HISS+SOC run on YZrMo4 (space group F-43m, No. 216), substitutional Hf on the Zr site (HfZr), 1 in 4 finished: N(E) within ~0.4 eV of EF = 0.718 states/eV per atom
HSE run on Fe2Ir5Ni2(110) surface (space group C2/m, No. 12), 10.6 Å film (remark: not the ground state) finished: theoretical band gap Eg = 0.00 eV